First-principles data

- baddeleyite-type hafnia, O_i-Nb_Hf associate, charge -2, spin 1/2, about C1 symmetry, nucleus: Hf with 7 O at 2.04 to 2.24 Å, 4.14 Å from the atom with the most spin: DD-PBE0 on HSE06 geometries (remark: hardly checked against measurements for such a metal; the isotropic part lacks core polarization) isotropic hyperfine coupling constant of ¹⁷⁷Hf 4.06 MHz, ¹⁷⁷Hf anisotropic hyperfine parameter b (A∥ = a + 2b) 0.37 MHz